DFT results

crystal & space group & system & theory & result \\
\hline
Hf2TiO6 & P-1 & - & r²SCAN & area-averaged γ of the equilibrium crystal shape (ECS) 0.93 J m-2; percentage area of the main crystallographic form in the equilibrium habit 31 %; Wulff shape flatness 1.18; elongation of the Wulff shape 1.37; Wulff shape sphericity Ψ 0.85; formation energy ΔEf for a 5 nm crystallite -3.499 eV atom⁻¹ \\
Y2C & P-3m1 & - & r²SCAN & enthalpy of formation -0.40 eV atom⁻¹ \\
V2Sb & I4/mmm & spin-paired calculation & r²SCAN & crystal density 7.15 g/cm^3; cohesive energy (E_coh) 4.12 eV atom⁻¹; D(EF) 0.466 per eV per atom \\
Ag2WTe4 & I-42m & - & r²SCAN+rVV10 & crystal density 6.89 g/cm^3; ΔE vs. competing phases 107 meV per atom; cohesive energy (E_coh) 3.49 eV atom⁻¹ \\
HfRu3C & Pm-3m & - & r²SCAN & volume 13.4 Å^3/atom \\
NaLiMgZn2Sn2S8 & P-4 & - & r²SCAN & theoretical band-gap energy 2.10 eV \\
ScHfFe4 & F-43m & - & r²SCAN & maximum atomic magnetic moment μ_max 2.48 Bohr magnetons; μ0M 0.94 T; abs((N_↑ − N_↓)/(N_↑ + N_↓)) at EF 1 %; energetic preference for ferromagnetism over the lowest-lying alternative ordering 179 meV per magnetic atom \\
HoErOs2B4 & P21/m & (10-1) surface & r²SCAN+rVV10 & E_surf 2.38 J m-2 \\
PdRuSbTe3 & P21 & (001) surface & r²SCAN+rVV10 & E_surf 0.63 J m-2 \\
ScHf8TiN12 & C2/m & - & DFT-LDA & net magnetization 0.00 μB/atom \\
HgW2S4 & P-3m1 & - & HSE & theoretical smallest direct gap 0.27 eV \\
HfMo2O8 & P-31c & (0001) surface & r²SCAN+U & IP 9.08 eV \\
SrZrN2 & R-3m & - & r²SCAN & enthalpy of formation -1.56 eV atom⁻¹ \\
Cs2Au & P-3m1 & - & r²SCAN+rVV10 & volume 64.9 Å^3/atom \\
Y7As3Se6 & C2/m & - & r²SCAN & bulk modulus B 65 GPa \\
TiAs2O5 & C2 & - & HSE & theoretical smallest direct gap 4.45 eV; crystal density 2.67 g/cm^3 \\